{"compound": "B1 PbSe", "system": "biaxially strained by +2% in the (001) plane", "method": "PET-MAD-S 1.6 (machine-learned potential)", "energy relative to the unstrained structure [meV atom⁻¹]": 8.529, "direction-averaged in-plane stress σip (positive for tension) [GPa]": 2.167}
{"compound": "InAlGa2O6", "space_group": "R3, No. 146", "system": "[1-100] axis strained by +3%, remaining dimensions unchanged", "method": "PET-MAD-S 1.6+D3(BJ) (machine-learned potential)", "energy relative to the unstrained structure [meV atom⁻¹]": 10.08, "longitudinal stress in uniaxial tension (+) or compression (−) [GPa]": 10.49}
{"compound": "ordered Ta0.5Nb0.5C", "space_group": "R-3m, No. 166", "method": "DFT-PBE", "V/N [Å³ per atom]": 11}
{"compound": "WMoTe4", "system": "sheet, +1% biaxial strain in its plane", "method": "DFT-PBEsol", "ionisation energy [eV]": 4.9}
{"compound": "Ta2NbW2C5", "space_group": "R-3m, No. 166", "method": "SCAN", "remark": "doubtful: it includes the strain energy of another functional's geometry", "E_form [eV atom⁻¹]": -0.2}
{"compound": "Sb2STe2", "space_group": "R3m, No. 160", "system": "biaxially strained by -0.5% in the (0001) plane", "method": "PBE+D3(BJ)", "V/N [Å³ per atom]": 28}
{"compound": "κ-Fe3AlC", "space_group": "Pm-3m", "method": "DFT-r2SCAN", "remark": "doubtful: it includes the strain energy of another functional's geometry", "E_form [eV atom⁻¹]": 0.0}
{"compound": "WSSe", "system": "two-dimensional crystal", "method": "DFT-PBE", "calculated bandgap energy [eV]": 1.8}
{"compound": "WReSeTe3", "space_group": "P3m1, No. 156", "method": "rev-vdW-DF2", "E_form [eV atom⁻¹]": 0.0}
{"compound": "PtRhAl4", "space_group": "P4/mmm, No. 123", "system": "[100] axis strained by +4.5%, remaining dimensions unchanged", "method": "DFT-PBEsol", "remark": "doubtful", "energy relative to the unstrained structure [meV atom⁻¹]": 25.00}
{"compound": "GeSi2", "space_group": "C2/m, No. 12", "system": "uniaxial strain ε = +1.2% along [100]", "method": "TPSS", "energy relative to the unstrained structure [meV atom⁻¹]": 1.528, "longitudinal stress in uniaxial tension (+) or compression (−) [GPa]": 1.921}
{"compound": "ScYO3", "space_group": "R3c, No. 161", "system": "uniaxial strain ε = -1.5% along [0001]", "method": "DFT-r2SCAN", "direction-averaged hole mass mh (harmonic mean) [m₀]": 1.522, "energy relative to the unstrained structure [meV atom⁻¹]": 1.543, "longitudinal stress in uniaxial tension (+) or compression (−) [GPa]": -2.284}